Calculated properties

When SnZnPdIr (space group I-4m2) is calculated with PBEsol, the bulk modulus B<sub>0</sub> is 186 GPa.
We ran PBEsol on MoNb<sub>4</sub>HfN<sub>6</sub> (space group R3) and found that its bulk modulus B<sub>0</sub> is 335 GPa.